## Al diffusion along the Σ5 twist grain boundary on the (001) plane of fcc Ir
r2SCAN meta-GGA results
remark: this method missed its lab check
activation energy for migration of the Al–vacancy pair on Ir sites along [310]: 1.15 eV
activation energy for migration of the Al–vacancy pair on Ir sites along [-130]: 1.18 eV
migration activation energy E_m of interstitial(cy) Al parallel to [310]: 1.34 eV
migration activation energy E_m of interstitial(cy) Al parallel to [-130]: 1.31 eV